Calculations on Ta$_2$Ru$_5$Co (P4/mmm) with hybrid DFT (HSE06) yield a density of states within about 0.4 eV of the Fermi level of 0.832 states/eV per atom, a shear modulus (Hill average) of 123.8 GPa, a Young's modulus (Hill average) of 327.1 GPa, an elastic constant C11 of 388.0 GPa, an elastic constant C12 of 250.0 GPa and an elastic constant C13 of 270.6 GPa.

With DFT (r2SCAN), we obtain for a neutral tantalum self-interstitial (Ta$_\text{i}$) in TaAl (P6$_3$/mmc) (36-atom simulation cell) a largest shift of a host atom of 1.825 Å.

With hybrid DFT (HSE06), we obtain for the (110) surface of ZrW4Mo5 (P4/mmm) (6.7 Å film) a work function of 4.74 eV.

Calculations on substitutional gadolinium on the yttrium site (Gd$_\text{Y}$) in Y$_2$ScIn$_3$Se$_6$ (C2/m) (1/6 substitution) with HSE12 yield a computed widest gap near the Fermi level of 1.178 eV, a net spin moment of the cell of 7 μB and a largest spin moment on one atom of 7.046 μB.

Calculations on Hf$_2$NiC(001) (Cmcm) (10.1 Å thick film) with DFT (r2SCAN) yield a density of states within about 0.2 eV of the Fermi level of 0.523 states/eV per atom.

Calculations on the (110) surface of Ag2PbBr4 (C2/m) (12.7 Å film) with DFT-PBEsol yield a surface energy of 0.11 J/m².

With DFT-PBEsol, we obtain for K$_2$LaReN$_4$(100) (I$\bar{4}$) (9.1 Å thick film) an electron affinity of 2.57 eV.

With r2SCAN+D3(BJ), we obtain for substitutional silicon on the phosphorus site (Si$_\text{P}$) (site 2 of 2) in GaAl$_6$P$_4$As$_3$ (Imm2) (1/8 substitution) a substitution energy of 2.88 eV.